IrSe$_2$ (iridium(IV) selenide) (space group #62) | r2SCAN | total (electronic + ionic) dielectric constant 19.7
LiHgPO4 (space group P-421m) | r2SCAN | total (electronic + ionic) dielectric constant 8.2